Computed values

alpha-alumina, pair made of Si incorporated on the Al sublattice and interstitial H, charge +1, spin 1/2, about C1 symmetry, nucleus: H with 2 Al at 1.91 to 1.96 Å and 6 O at 2.01 to 2.06 Å, part of the defect and with the most spin | HSE06 (remark: this charge is never the stable one) | ¹H Fermi contact coupling: 1416 MHz | axial component b of the ¹H hyperfine tensor (with A∥ = a + 2b): 8.21 MHz | spin-up minus spin-down electron count in the atom's Voronoi cell: 0.661 electrons | site-projected net spin of s character (PAW sphere): 0.368 electrons | p-orbital spin population in the atom's PAW sphere: 0.001 electrons